Computed values

KO3 in I4/mcm, temperature: 80
functional: Boltzmann equation in r2SCAN+U
mean relative phonon linewidth at 80 K (BTE, r2SCAN+U): 10.84 %